Computed values

Compound, Space group, Case, Theory, Remark, Result
HfZrO4, Pc, "Cu on Hf's site, net spin 3 μB at charge 0 and 2 μB at charge -1", HISS, the same atoms are lower as another defect; the spin is unsure; this method missed its lab check, transition level above valence band (0/-1) 1.61 eV; transition level below conduction band (0/-1) 4.88 eV
aqueous [TaO(H₃SiO₄)(OH)₃(H₂O)]⁻ ion, -, "distorted octahedral, singlet, ligand bound by 1 O, protonated at O ×3; ligand, in any protonation state: silicate", ωB97M-V/SMD//B3LYP-D4 with no outer waters, -, HOMO energy -10.283 eV; LUMO energy (may be a diffuse state) 0.646 eV; continuum solvation energy -362.3 kJ/mol; dipole moment (about the center of mass) 14.24 D
gaseous Si(NH2)(NMe2)3, -, name: aminotris(dimethylamino)silane, ωB97M-V//ωB97X-D3(BJ), -, N 2p share of the orbital emptied by vertical ionization 76 %; H 1s share of the orbital emptied by vertical ionization 17 %; root-mean-square radius of the orbital emptied by vertical ionization 2.1 Å
HCOOH* dissociation to HCOO* + H* at the (110) surface of tungsten, -, -, optB88-vdW//rev-vdW-DF2, the same calculation in rev-vdW-DF2 missed its lab check, activation barrier from the adsorbed reactant 0.79 eV; energy of the transition state relative to the gas-phase reactant -1.02 eV
LiF(100) slab, -, "reaction Li* + F* + SiI4(g) → LiI* + SiFI3(g) at a top Li atom (originally bonded to 5 F), in-plane supercell area: 1.18 nm2", RPBE//r2SCAN+rVV10, not checked against measurements, reaction energy of the ligand's uptake 0.14 eV
amorphous oxide of In and Zn in the atomic ratio 1:2, -, "O atom (bonded to 1 In and 3 Zn; 2.64 Å from the defect) (the higher in shift of 2 such) at an O vacancy holding one H (charge -1; as H on metal; the missing O was bonded to 2 In and 2 Zn; nearest metals Zn at 1.9 Å, Zn at 2.0 Å, In at 2.2 Å, In at 2.4 Å and Zn at 3.3 Å)", DFT-r2SCAN, "not checked against measurements; a learned potential made the glass; it may ionize in a larger cell; metals trap two of the electrons, and in HSE06 such forms are almost never as stable as charge +1; without the cell's charged background, about 0.2 eV higher per unit of positive charge; with the core hole its sign may differ", initial-state O 1s binding-energy shift (relative to its element's mean in the defect-free film) -0.03 eV; initial-state O 1s binding-energy shift (relative to the same atom without the defect) -0.10 eV
uncovered (0001) face of alpha-phase Al₂O₃, -, "reaction HfCl3* → HfCl2* + Cl* (further dissociation; following HfCl4 → HfCl3* + Cl*; the grafted Hf is bonded to three O of the surface), 1.37 nm² simulation cell", r2SCAN+rVV10, -, Cl-Al distance at the transition state (a bond that the reaction forms) 2.66 Å; Hf-Cl distance at the transition state (a bond that the reaction breaks) 4.10 Å; lower bound on the transition state's imaginary frequency 144 cm-1
CH₄/Mo(321), -, -, optB88-vdW//rev-vdW-DF2, the same calculation in rev-vdW-DF2 missed its lab check, adsorption energy (negative if bound) -0.25 eV
"amorphous mixed oxide of indium, gallium and zinc in the atomic proportions 4:1:1", -, "O atom (bonded to 3 In and 1 Zn at 2.11 to 2.19 Å), pristine, quenched model 1", LAK on r2SCAN geometries, "such values missed their lab check; a learned potential made the glass; the sign means little, as η is near 1", quadrupole coupling C_Q of ¹⁷O 1.71 MHz
Ir₃Zr₅, "P6₃/mcm, #193", at the r2SCAN equilibrium geometry, PBEsol + Boltzmann transport with a constant mean free path, the same calculation in r2SCAN missed its lab check; so anisotropic that a polycrystal's value can lie far from the mean, ordinary weak-field Hall coefficient at 295 K (negative if electron-like) (field along a) 3.56 ×10⁻¹⁰ m³/C; ordinary weak-field Hall coefficient at 295 K (negative if electron-like) (field along c) -15.1 ×10⁻¹⁰ m³/C; ordinary weak-field Hall coefficient at 295 K (negative if electron-like) (averaged over directions) -2.66 ×10⁻¹⁰ m³/C
bare Ir(111), -, "surface Ir atom (bonded to 9 Ir, and to Cl of the adsorbate; level with the adsorbate-free surface's top heavy atom; one of 4 alike) beside the adsorbed product of the step TaCl5 → TaCl4* + Cl*, coverage 0.98 per nm²", r2SCAN+rVV10, the product may have lower forms, shortest bond length Ir-Ir 2.63 Å; longest bond length Ir-Ir 2.78 Å; bond length Ir-Cl (to the adsorbate) 2.50 Å
Si, Fd-3m, "Ga on Si's site at the extrinsic stacking fault on (111), charge -1", HSE06 on r2SCAN geometries (VASP), not checked against measurements, "segregation energy (on the site nearest the fault plane, negative if bound) -0.009 eV; segregation energy (on the lowest site near the fault, negative if bound) -0.030 eV"